K2Ni(CO3)2·4H2O [P2_1/c, monoclinic] | r²SCAN+U+rVV10 | stiffness matrix element C44 17.7 GPa | stiffness matrix element C55 11.5 GPa | stiffness matrix element C66 10.3 GPa | stiffness matrix element C15 10.1 GPa | stiffness matrix element C25 8.1 GPa | stiffness matrix element C35 0.1 GPa
tribarium tungstate [C2/m, monoclinic] | r2SCAN meta-GGA | stiffness matrix element C46 -13.3 GPa
Ti2Co2Pt [P4/mbm] | r2SCAN meta-GGA | stiffness matrix element C11 304 GPa | stiffness matrix element C12 154 GPa | stiffness matrix element C13 132 GPa | stiffness matrix element C33 270 GPa | stiffness matrix element C44 81.2 GPa | stiffness matrix element C66 96.4 GPa
Ba3PS [P2_1/m, monoclinic] | r²SCAN+rVV10 | stiffness matrix element C11 32.2 GPa | stiffness matrix element C12 16.5 GPa | stiffness matrix element C13 12.4 GPa | stiffness matrix element C22 46.4 GPa | stiffness matrix element C23 12.8 GPa | stiffness matrix element C33 53.7 GPa
Hf4Zr3N8 [C2/m] | r2SCAN meta-GGA | stiffness matrix element C46 0.2 GPa
Ba4Zn4N [I4/mmm, tetragonal] | r2SCAN meta-GGA | stiffness matrix element C11 41.2 GPa | stiffness matrix element C12 15.7 GPa | stiffness matrix element C13 16.1 GPa | stiffness matrix element C33 56.0 GPa | stiffness matrix element C44 12.6 GPa | stiffness matrix element C66 15.5 GPa
Sn2IF3 [Cmcm, orthorhombic] | r2SCAN meta-GGA | stiffness matrix element C44 9.8 GPa | stiffness matrix element C55 13.1 GPa | stiffness matrix element C66 3.6 GPa
Y4Ga2O [I4/mmm, tetragonal] | r2SCAN meta-GGA | stiffness matrix element C11 171 GPa | stiffness matrix element C12 42.3 GPa | stiffness matrix element C13 36.4 GPa | stiffness matrix element C33 131 GPa | stiffness matrix element C44 42.3 GPa | stiffness matrix element C66 59.4 GPa
CrZrTi2S6 [R3, rhombohedral] | r2SCAN meta-GGA | stiffness matrix element C15 3.0 GPa
Ca2AgSn2 [C2/m, monoclinic] | r2SCAN meta-GGA | stiffness matrix element C46 4.1 GPa
BaTiAs2 [Cmcm] | r²SCAN+rVV10 (remark: elastically unstable) | stiffness matrix element C11 70.6 GPa | stiffness matrix element C12 34.5 GPa | stiffness matrix element C13 46.6 GPa | stiffness matrix element C22 66.2 GPa | stiffness matrix element C23 22.6 GPa | stiffness matrix element C33 133 GPa
Sc2PdIn8 [P4/mmm] | r2SCAN meta-GGA | stiffness matrix element C11 114 GPa | stiffness matrix element C12 42.3 GPa | stiffness matrix element C13 54.3 GPa | stiffness matrix element C33 110 GPa | stiffness matrix element C44 22.3 GPa | stiffness matrix element C66 22.0 GPa
AsSe2 [C2] | r²SCAN+rVV10 | stiffness matrix element C44 4.7 GPa | stiffness matrix element C55 5.2 GPa | stiffness matrix element C66 18.7 GPa | stiffness matrix element C15 2.0 GPa | stiffness matrix element C25 -0.9 GPa | stiffness matrix element C35 -1.4 GPa
La3Ru2Zn4 [C2/m] | r2SCAN meta-GGA | stiffness matrix element C46 7.4 GPa
LaAu4Al4 [P42/nmc] | r2SCAN meta-GGA (remark: elastically unstable) | stiffness matrix element C11 101 GPa | stiffness matrix element C12 106 GPa | stiffness matrix element C13 84.4 GPa | stiffness matrix element C33 210 GPa | stiffness matrix element C44 27.0 GPa | stiffness matrix element C66 51.3 GPa
Mg2Ir3Sn [Cmmm, orthorhombic] | r2SCAN meta-GGA | stiffness matrix element C11 323 GPa | stiffness matrix element C12 86.2 GPa | stiffness matrix element C13 130 GPa | stiffness matrix element C22 317 GPa | stiffness matrix element C23 131 GPa | stiffness matrix element C33 285 GPa